First-principles data

r²SCAN+rVV10 gives the (100) surface of HfTiNi2 (space group P21/m) (4.7 Å film) (remark: doubtful) a D(E) averaged from about 0.2 eV below to about 0.2 eV above EF of 0.818 states/eV per atom.
GGA-PBEsol gives a neutral W vacancy (site 2 of 2) in W2Rh3Co3 (space group P-6m2) (24-atom cell) a D(E) averaged from about 0.4 eV below to about 0.4 eV above EF of 0.957 states/eV per atom, a near-EF spin polarization of -25.23 %, a total spin moment ms of the cell of 9.263 μB and a max. atomic spin moment ms of 1.210 μB.
rMGGAC predicts that AgZr2S4 (space group #141) has a D(E) averaged from about 0.4 eV below to about 0.4 eV above EF of 0.398 states/eV per atom.
r²SCAN predicts that GaNiZr4 (space group #124) has a V/N of 19.4 Å3/atom.
GGA-PBEsol gives a (001)-oriented surface of BiZr2Sc (space group #63) (6.4 Å thick film) a D(E) averaged from about 0.2 eV below to about 0.2 eV above EF of 1.057 states/eV per atom.
r²SCAN predicts that a (001)-oriented surface of Ga4YMg2 (space group #15) (14.4 Å thick film) has a D(E) averaged from about 0.2 eV below to about 0.2 eV above EF of 0.417 states/eV per atom.
DFT-LDA predicts that a neutral H interstitial (H_i) in NbTi2Si6 (space group #21) (cell size N_atoms = 36) has a D(E) averaged from about 0.4 eV below to about 0.4 eV above EF of 0.305 states/eV per atom.
GGA-PBEsol predicts that SnPb4S2Se3 (space group #8) (remark: doubtful: it relaxed to a cell whose proportions differ from the given one's by over 8%) has a Hill shear modulus of 31.42 GPa, an E_Hill of 79.40 GPa, an elastic stiffness coefficient c11 of 95.82 GPa, an elastic stiffness coefficient c12 of 28.64 GPa, an elastic stiffness coefficient c13 of 43.63 GPa and an elastic stiffness coefficient c33 of 80.56 GPa.